Compound	System	Theory	Remark	Base-10 logarithm of the uptake rate on Ru(0001) relative to AlN at 150 °C	Base-10 logarithm of the uptake rate on Ru(0001) relative to AlN at 250 °C	Base-10 logarithm of the uptake rate on Ru(0001) relative to AlN at 350 °C
clean Ru(0001) versus NH2/NH3-terminated AlN(0001) (3:1 ratio, all topmost Al atoms capped)	initial uptake of bis(acetylacetonato)dicarbonylruthenium with no inhibitor, precursor pressure of 10 Pa	transition-state theory on rev-vdW-DF2//r2SCAN+rVV10 (no better than guessing on published processes)	this method missed its lab check on sticking probabilities; first steps on ideal surfaces, not a film's selectivity; this approach missed its lab check on selectivity; uptake on AlN may be too high; uptake on Ru(0001) may be too high	14.6	12.9	11.8